First-principles data

Calculations on Au3TaSe2S2 [Cmm2] with EV93 yield an orientationally averaged effective hole mass (harmonic average) of 0.520 m_0.
Calculations on V_Cs[0] (site 1 of 2) in cesium nickel trifluoride (CsNiF3) [R3m] (30-atom cell, from the pure elements) with r²SCAN yield a defect formation energy of 5.70 eV.
With GGA-PBEsol, we obtain for Ti4Pd2SiGe3 [Amm2] a theoretical bandgap of 0.00 eV.
Calculations on CuWO3F2 [P21/m] with r2SCAN+rVV10 yield a maximum local spin moment of 0.757 Bohr magnetons.
With rVV10, we obtain for Ru_Nb in 2H-niobium diselenide [P63/mmc] (1 in 8) a unit cell dimension a of 3.481 Å, a lattice parameter c of 12.99 Å, a ⟨d⟩ from the doped site to its 6 NNs of 2.578 Å and a relative change in mean atomic volume of -1.359 %.
Calculations on Lu_Y in LaY2Ir7Cu2 [C2/m] (1 in 6) with r2SCAN+SOC (remark: doubtful: it includes the strain energy of another functional's geometry) yield a substitutional energy of -0.04 eV.
Calculations on the (110) facet of Ti2WAl [P4/mmm] (9.1 Å film) with optB88-vdW yield an electron work function of 4.82 eV.
With LDA, we obtain for the (110) facet of MnAl4 [I4/m] (8.8 Å film) an electron work function of 4.26 eV.
Calculations on Hf4C3S [R-3m] with r²SCAN yield a D(E) averaged from about 0.4 eV below to about 0.4 eV above E_F of 0.306 states/eV per atom.
Calculations on Si_Ga (next to 1 As and 3 P) in In4Ga2P3As3 [Pm] (1 in 4) with r²SCAN yield a substitutional energy of 1.46 eV.
Calculations on H_i[0] in Y2ZrPd9 [P4/mmm] (24-atom cell, from the pure elements) with HSE (remark: doubtful: it includes the strain energy of another functional's geometry) yield a defect formation energy of -0.32 eV.
Calculations on the (110) facet of YTi2Ru3 [P4/mmm] (4.4 Å film) with PBEsol+DMFT yield a theoretical bandgap of 0.00 eV.
With GGA-PBEsol, we obtain for Al_As (site 1 of 2) in La5As4S [Fmmm] (1 in 12) a D(E) averaged from about 0.4 eV below to about 0.4 eV above E_F of 0.318 states/eV per atom.
With GGA-PBEsol, we obtain for a (001)-cut slab of LaPd4Sn6 (about 10 Å thick (on the ordered crystal's own axes), with Pb for the outermost Sn) a D(E) averaged from about 0.2 eV below to about 0.2 eV above E_F of 0.468 states/eV per atom.
Calculations on Ra2AuO3 [Immm] with GGA-PBEsol yield a theoretical bandgap of 0.00 eV.
Calculations on Ti_In in wolframite-type indium vanadate [P2/c] (1 in 4) with HSE yield a unit cell dimension a of 4.643 Å, a length of lattice vector b of 5.656 Å, a lattice parameter c of 4.901 Å, a ⟨d⟩ from the doped site to its 6 NNs of 2.016 Å and a relative change in mean atomic volume of -1.661 %.
Calculations on Hf_Ti (5-fold site) in Ti2Ge [P4/nmm] (1 in 16) with GGA-PBEsol yield a substitutional energy of -0.16 eV.
Calculations on V_Hf[0] (next to 6 C) in Hf3AlCN [P-3m1] (48-atom cell, from the pure elements) with MACE-MPA-0 (machine-learned potential) yield a defect formation energy of 6.60 eV.
Calculations on V_Zn[0] (next to 3 S and 1 Se) in CdZn3S3Se [Pma2] (32-atom cell) with HSE12s (remark: doubtful: the moment doesn't fit the electron count, so bands are partly filled on this k-mesh) yield a theoretical maximum bandgap in the neighbourhood of the Fermi energy of 2.259 eV, a theoretical gap between the highest occupied and lowest unoccupied levels of 0.000 eV, a net spin magnetic moment per cell of 1.262 Bohr magnetons and a maximum local spin moment of 0.347 Bohr magnetons.
With GGA-PBEsol, we obtain for a neutral In vacancy in Rh2NiInB [P4/mmm] (30-atom cell) a D(E) averaged from about 0.4 eV below to about 0.4 eV above E_F of 0.718 states/eV per atom.
With r2SCAN+SOC, we obtain for Al_Pt (site 1 of 5) in NbPt12Zn3 [P4/mmm] (1 in 24) (remark: doubtful: it includes the strain energy of another functional's geometry) a substitutional energy of -0.27 eV.
With DD-r2SCANH, we obtain for Ca3Zr3Te3S2O16 [P1] (far pair) a theoretical maximum bandgap in the neighbourhood of the Fermi energy of 4.401 eV and a theoretical gap between the highest occupied and lowest unoccupied levels of 4.401 eV.
With r²SCAN, we obtain for Cd_In in In6Ga2PtO8 [Fm-3m] (1 in 12) (remark: doubtful) a theoretical gap between the highest occupied and lowest unoccupied levels of 0.089 eV.
With GGA-PBEsol, we obtain for RhAu4 [I4/m] a compression modulus of 193 GPa.
Calculations on Al_i[0] in Ga6AlAsSb6 [Imm2] (28-atom cell) with r²SCAN yield a maximum atomic displacement in the host lattice of 0.167 Å.
Calculations on the (010) facet of SrCaZnAs2 [Cmc21] (8.2 Å film) with r2SCAN+D4 yield an E_surf of 0.91 J m-2.
With optB88-vdW, we obtain for a neutral Si-on-Sn antisite (next to 1 Ge, 2 Si and 1 Sn) in Si4GeSn3 [Pmm2] (32-atom cell) a D(E) averaged from about 0.4 eV below to about 0.4 eV above E_F of 0.070 states/eV per atom.
With r2SCAN+rVV10, we obtain for Al_Cr[0] in Nb2Cr3Al [R-3m] (24-atom cell) a D(E) averaged from about 0.4 eV below to about 0.4 eV above E_F of 0.673 states/eV per atom.
Calculations on the (110) facet of Ca3ZrPd4 [P4/mmm] (9.6 Å film) with HSE (remark: doubtful) yield a D(E) averaged from about 0.2 eV below to about 0.2 eV above E_F of 0.452 states/eV per atom.
Calculations on the (100) facet of CaAg3In [I4mm] (10.3 Å film) with r²SCAN yield an E_surf of 0.78 J m-2.
Calculations on a (10-10)-cut slab of TaW6 (about 10 Å thick ({541} on the underlying cubic axes)) with r²SCAN yield an electron work function of 4.58 eV.
With rSCAN, we obtain for MgPbSn4Se6 [P2/m] (remark: doubtful: the k-points may have missed a band edge, or a crossing of bands) a theoretical gap between the highest occupied and lowest unoccupied levels of 0.029 eV.